At the MS1 level, C3 Hf1 Nb2 (P-3m1) shows a density of states within about 0.4 eV of the Fermi level of 0.264 states/eV per atom.
At the DFT (LDA) level, Br2 Cl1 Y1 (C2/m) shows a static permittivity of 6.3.
At the DFT-r2SCAN level, silver tantalate (R-3) shows a theoretical band gap of 2.71 eV.
According to DFT (LDA), Al6 Co1 Ge2 (P-62m) has a theoretical band gap of 0.00 eV.
According to DFT-PBEsol, Pb5 S2 Se3 (I4/mmm) (remark: without LO-TO splitting) has a top optical phonon of 191 cm-1.
According to DFT-HSE06, Ca1 Cd1 H1 N1 (P6_3mc) has a theoretical band gap of 2.09 eV.
According to rVV10, Ti3STe5 (P3m1) has an energy of formation of -0.78 eV/atom.
According to DFT-PBEsol, Al4 N3 P1 (Pm) (+3% biaxial strain in the (001) plane, other dimensions held) (remark: without LO-TO splitting) has a top optical phonon of 665 cm-1.
At the DFT-HSE06 level, ThCr2Si2-type LaCo2P2 (I4/mmm) (at 2 GPa) shows a theoretical band gap of 0.00 eV. As measured, LaCo2P2 (I4/mmm) at ambient pressure has a band gap of 0 eV (a metal, no gap).
According to r2SCAN+rVV10, C1 Nb1 Si1 Ti1 (P-3m1) has a density of states within about 0.2 eV of the Fermi level of 0.387 states/eV per atom.
According to DFT-PBEsol, BaCa3MgTe5 (Cm) (remark: without LO-TO splitting) has a top optical phonon of 205 cm-1.
At the DFT-r2SCAN level, Co2 Ni1 W1 (P4/mmm) shows an energy of formation of 0.12 eV/atom.
At the DFT-PBEsol level, Cu2CdSiTe3Se (Cm) shows an elastic Debye temperature of 226.1 K.
According to DFT-HSE06, B1 Ga1 In2 P4 (Pm) has a volume of 20.2 Å³/atom.
At the HSE12 level, NbGa (Cmmm) shows a theoretical band gap of 0.00 eV.
According to Tersoff (force field), Ge7 Si1 (Cm) (+4.5% shear strain between [100] and [010]) has a lowest optical phonon at the zone centre (negative if imaginary) of 109.5 cm⁻¹.